First-principles data

SiC (F-43m), N on C's site at the C core of the Lomer edge dislocation, Burgers vector 1/2⟨110⟩, line along ⟨110⟩, glide plane (001), core structure: 5/7 ring, one defect per 12.3 Å of line | dielectric-dependent r2SCAN hybrid on r2SCAN geometries (remark: the same calculation in r2SCAN missed its lab check in Si; the crystal between the cell's cores is strongly sheared) | segregation energy to the dislocation for charge state +1, sign chosen so that positive means attraction: 0.98 eV
GaAs (gallium arsenide) (F4̄3m, cubic), copper interstitial at the Ga-core 90-degree Shockley partial, Burgers vector 1/6⟨112⟩, line along ⟨110⟩, glide plane (111), core structure: glide set, with the double-period reconstruction, one defect per 16.0 Å of line | r2SCAN (remark: this method missed its lab check in Si; includes the potential of a charged line, which depends on the cell) | segregation energy to the dislocation for charge state +1, sign chosen so that positive means attraction: 0.98 eV
Si (silicon) (Fd3̄m, cubic), Sn_Si at the perfect screw dislocation, Burgers vector 1/2⟨110⟩, line along ⟨110⟩, core structure: glide set, reconstructed with a double period, one defect per 15.4 Å of line | HSE06 on r2SCAN geometries (remark: the same calculation in r2SCAN missed its lab check) | defect–dislocation interaction energy, attraction counted as positive, Fermi energy 0.22 eV above the valence band edge: 0.30 eV | defect–dislocation interaction energy, attraction counted as positive, Fermi energy 0.95 eV above the valence band edge: 0.30 eV
GaN (gallium nitride) (P6₃mc, hexagonal), As substituting for N at a c-type threading screw dislocation (TSD), pure screw, b = [0001] along its own line, minimum-energy core found, single defect in a cell 10.4 Å long along the line | dielectric-dependent r2SCAN hybrid on r2SCAN geometries (remark: the same calculation in r2SCAN missed its lab check in Si) | segregation energy from the bulk (charge state 0) to the dislocation core (charge state +2), Fermi level at mid-gap, sign chosen so that positive means attraction: 3.46 eV
Mo (molybdenum) (Im3̄m, cubic), substitutional Ge on the Mo site at the 1/2⟨111⟩ screw dislocation, slip vector 1/2⟨111⟩, line sense along ⟨111⟩, one defect per 8.1 Å of dislocation length | r2SCAN on PBEsol geometries (remark: this method missed its lab check in other metals) | defect–dislocation interaction energy, with attraction counted as positive: 0.66 eV
Cu (copper) (Fm3̄m, cubic), substitutional P on the Cu site at the 1/2⟨110⟩ 60° dislocation, b = 1/2⟨110⟩, line direction ⟨110⟩, slip plane (111), defect spacing of 7.6 Å along the line | PBEsol (remark: the same calculation in r2SCAN missed its lab check) | defect–dislocation interaction energy, with attraction counted as positive: 0.28 eV